bare W(110), O atom (bonded to H and C, and to W of the surface; donating an H bond to O) of intact adsorbed hexafluoroacetylacetone (enol), coverage 0.88 per nm² by r²SCAN+rVV10 → d(O–H) 1.01 Å, d(O–C) 1.45 Å, bond length between adsorbate O and surface W 2.20 Å, H···O distance of the donated hydrogen bond 1.59 Å, height h above the top non-H atom of the adsorbate-free slab 2.2 Å
transition state for diffusion of O into the Al-terminated γ-TiAl(110) surface, indices of the four-atom cell, 1.5 O atoms/nm², between its most stable site up to 2.15 Å deep and that 2.15 to 5 Å deep by rev-vdW-DF2 → perpendicular height of oxygen measured from the outermost atoms of the clean surface -4.56 Å, d_min(O–Al) 1.88 Å, d_min(O–Ti) 2.05 Å, Bader net atomic charge Q(O) -1.75 e
IrO2 (space group P4_2/mnm), F bound to the O vacancy, F next to 3 Ir and 1 O by r²SCAN+rVV10 on rescaled r²SCAN geometries (remark: not checked against measurements) → vacancy trapping energy of interstitial fluorine neglecting zero-point energy (positive when trapping is favorable) 5.29 eV, zero-point-corrected vacancy binding energy E_bind of interstitial F (ZPE from r2SCAN, positive when binding is favorable) 5.30 eV
amorphous InGaZnO4 surface bearing 6.9 OH groups per nm², reaction C3H9OSi* + H* → C3H10OSi at a full inhibitor layer of (dimethylamino)trimethylsilane (bound by SiMe3(NMe2) + H* → SiC3H9* + C2H7N; 3.4 per nm²), 1.16 nm² cell by transition-state theory on optB88-vdW//r²SCAN+rVV10 (remark: r2SCAN+rVV10 missed its lab check on layers' densities and losses; one patch of a glass that a learned potential made; the saddle may be that of another motion; the slab has a lower form) → Arrhenius activation energy Ea,f of the forward step, T = 250 °C 1.33 eV, log10 of the forward reaction rate constant in s⁻¹, T = 250 °C 0.6, log10 of the rate constant of the reverse reaction in s⁻¹ at 250 °C 10.9
one Co atom on free-standing monolayer 1H-WSe2 with two neighbouring empty Se columns by HSE06+rVV10 on r²SCAN+rVV10 geometries (remark: the same calculation in r2SCAN+rVV10 missed its lab check) → binding energy at the global-minimum site with respect to the free atom, positive if bound 3.45 eV, energy of the transition state for crossing the sheet, with the free atom as zero -2.20 eV, energy at the most stable site relative to an adatom on the pristine sheet -2.66 eV, transition-state energy for passing through the sheet, relative to an adatom on the pristine sheet -1.41 eV
Si2Zr (space group Cmcm), random vacancies on the Zr sublattice, 5.9 per 100 lattice sites, or 18% of the Zr sites by PBEsol → N(EF) 0.29 states/(eV atom)
model 2 of the SiO2/Si3N4 interface, N atom (bonded to 4 Si at 1.80 to 2.03 Å; 2.0 Å from the defect's centre; 5.5 Å into the amorphous Si3N4 from the interface) at a Si dangling bond (backed by three N) (charge +1; 6.4 Å into the amorphous Si3N4 from the interface) in a stack by HSE06 ΔSCF (remark: atoms' shifts narrowly missed their lab check; one small model of the interface) → XPS binding-energy shift of N 1s from the same atom's defect-free value 1.69 eV
overlayer of OH on Si-terminated TaSi2(10-12), 1.53 nm² cell by r²SCAN+rVV10//rev-vdW-DF2 (remark: not checked against measurements) → E_form per adsorbate (mean, 0.7 nm⁻², reference states H2O(g), H2(g)) -1.31 eV, E_form per adsorbate (mean, 2.0 nm⁻², reference states H2O(g), H2(g)) -1.31 eV
Cu (space group Fm-3m), (7 -1 1) facet, unreconstructed, vicinal to (100) by RPBE on rescaled PBEsol geometries (remark: not checked against measurements) → electron work function 4.26 eV
amorphous Si3N4 with 4.3 NH2 and 4.3 NH per nm², MoCl5 adsorbed on a full inhibitor layer of 1,2-ethanedithiol (bound by ethanedithiol + NH2* → C2H5S2* + NH3; 3.4 per nm²), less one molecule per cell,, 1.16 nm² cell by r²SCAN+rVV10 (remark: one patch of a glass that a learned potential made; the reference layer relaxed to a lower form; the slab has a lower form) → shortest distance from the molecule's Mo to an inhibitor's S 2.63 Å, vertical distance of the precursor's Mo above the undisturbed layer's highest heavy atom 0.7 Å, net QTAIM (Bader) charge of the adsorbed species -0.32 e
dipolar dissociation (DD) channel e⁻ + CHF2CHF2 → H⁻ + [CHF2CF2]⁺ + e⁻ (gas phase), parent molecule: 1,1,2,2-tetrafluoroethane by ωB97M-V//ωB97X-D3(BJ) (remark: not checked against measurements) → thermochemical onset at 0 K 12.40 eV
reaction Y(OH)2(g) → Y(OH)(g) + OH(g) by CCSD(T)//ωB97X-D3(BJ) (remark: not checked against measurements) → BDE(0 K) 4.86 eV
amorphous SiO2 with 4.1 OH per nm², reaction CH3O3S* + H2O → MeSO3H + OH* at a full inhibitor layer of methanesulfonic acid (bound by MeSO3H + OH* → CH3SO3* + H2O; 3.4 per nm²), 1.45 nm² cell, gas at 10 Pa by transition-state theory on optB88-vdW//r²SCAN+rVV10 (remark: r2SCAN+rVV10 missed its lab check on layers' densities and losses; one patch of a glass that a learned potential made; the loss may only thin the layer; the slab has a lower form) → base-10 logarithm of the per-site net rate in s⁻¹ at 150 °C, assuming no competing reactions -4.8, base-10 logarithm of the per-site net rate in s⁻¹ at 250 °C, assuming no competing reactions -3.9, base-10 logarithm of the per-site net rate in s⁻¹ at 350 °C, assuming no competing reactions -3.3, base-10 logarithm of the per-site net rate in s⁻¹ at 450 °C, assuming no competing reactions -2.9
amorphous In-Ga-Zn oxide (In:Ga:Zn = 5:1:6), O atom (bonded to 2 In, 1 Ga and 1 Zn at 1.84 to 2.27 Å), defect-free, quenched sample 3 by r²SCAN (remark: such values missed their lab check; a learned potential made the glass) → C_Q(¹⁷O) 2.54 MHz, EFG asymmetry parameter η 0.63
asymmetric 61.9° grain boundary (1 -5 5)/(-7 -1 1) (Σ17) in fcc Rh by r²SCAN → radius of the largest empty sphere, measured to the nearest nucleus 2.18 Å
oxygen-vacancy–sulfur complex near the interface of an amorphous Al2O3 film on amorphous InGaZnO4, 0.7 Å into the amorphous InGaZnO4 from interface 2 by HISS (remark: one site in one model; a metastable level in HSE06; a nearby site is lower; a lower state of another sort isn't counted; includes a wider rearrangement of the stack; an unsure charge correction; the same calculation in HSE06 missed its lab check) → (+3/+2) charge transition level above the a-InGaZnO4 VBM 1.87 eV
AlCpCl2 adsorbed on Al-terminated Al3Ti(110) by optB88-vdW//rev-vdW-DF2 (remark: the same calculation in rev-vdW-DF2 missed its lab check on binding energies) → adsorption free energy in the harmonic approximation at 200 °C and 10 Pa -0.82 eV, adsorption free energy in the harmonic approximation at 300 °C and 10 Pa -0.54 eV, adsorption free energy in the harmonic approximation at 400 °C and 10 Pa -0.27 eV
Cu3Au-type NaPb3, r2SCAN structure by HSE06 + Boltzmann transport with a constant mean free path (remark: not checked against measurements) → transverse orbital magnetoresistance ratio averaged over three axes for field times mean free path of 100 T nm 2.2 %, transverse orbital magnetoresistance ratio averaged over three axes for field times mean free path of 1000 T nm 42 %, orbital Δρ∥/ρ0 averaged over three axes at Bℓ = 100 T·nm 1.1 %, orbital Δρ∥/ρ0 averaged over three axes at Bℓ = 1000 T·nm 19 %
Ir deposition on an Ir(111) substrate by thermal ALD with sequential exposures to IrCl(CO)3 and then N2O, doses: 10 Pa for 2 s then 100 Pa for 10 s, with 5 s purges by a mean-field microkinetic model on rev-vdW-DF2 (worse than guessing on published processes) (remark: this model missed its lab check; the model has no sink for the precursor's carbon, so any that stays limits growth; by-products leave only because the model's crowding weakens their binding; self-limited growth; growth may be false, as it's under a layer whose volatility is assumed) → net growth per cycle of iridium at a deposition temperature of 200 °C 1.1 atoms/nm²
interstitial H at the coincidence interface of C54 TiSi2(001) with Si-terminated 3C-SiC(111), one solute atom per 0.59 nm², matched at 3:7 surface cells, rotated by 10.7°, SiC strained by 1.6% and 1%, with a the shortest axis and c the longest by r²SCAN (remark: not checked against measurements; an idealized interface, with no sites tried inside the SiC) → ground-state-site segregation energy from an interstitial site in bulk TiSi2 (negative if energetically favourable) -0.29 eV
gas-phase dissociative electron attachment e⁻ + Ru(CO)3(CNMe) → Ru(CO)3 + CNMe⁻ (as loosely held pieces), CNMe: methyl isocyanide by ωB97M-V//ωB97X-D3(BJ) (remark: not checked against measurements) → thermochemical onset at 0 K 2.11 eV
a free-standing (10-10) film of 6 cation layers cut from wurtzite (P63mc) GaN, at +2% biaxial strain, bare by r²SCAN+rVV10 (remark: this method missed its lab check) → interlayer relaxation between cation layers 1 and 2 relative to the bulk (numbered from the surface, averaged over both faces) -2.1 %, interlayer relaxation between cation layers 2 and 3 relative to the bulk (numbered from the surface, averaged over both faces) -1.3 %, interlayer relaxation between cation layers 3 and 4 relative to the bulk (numbered from the surface, averaged over both faces) -0.5 %
gaseous CoF2, name: cobalt difluoride by binary-encounter-Bethe (BEB) theory on Hartree-Fock orbitals with an ωB97M-V threshold (remark: not checked against measurements; Hartree-Fock's electronic state may differ from DFT's) → maximum total electron ionization cross section σ_max 4.99 Å², electron kinetic energy at the ionisation cross-section peak (E_peak) 127 eV
amorphous oxide of In and Zn in the atomic ratio 1:2, In atom (neighbours O at 2.10, 2.13, 2.17, 2.17, 2.48 and 2.50 Å; nearest metal Zn at 3.10 Å; 4.75 Å from the defect) at an O vacancy (charge +1; the missing O was bonded to 2 In and 1 Zn; nearest metals Zn at 1.7 Å, In at 2.1 Å, In at 2.1 Å, Zn at 2.9 Å and Zn at 3.2 Å) by LAK on r²SCAN geometries (remark: not checked against measurements; a learned potential made the glass; the isotropic part lacks core polarization; this form is never the stable one in HSE06) → isotropic hyperfine parameter a for In-115 65.6 MHz, smallest-magnitude principal value of the ¹¹⁵In hyperfine tensor 63.3 MHz, principal ¹¹⁵In hyperfine coupling constant of intermediate magnitude 63.8 MHz, largest-magnitude eigenvalue of the In-115 hyperfine matrix 69.6 MHz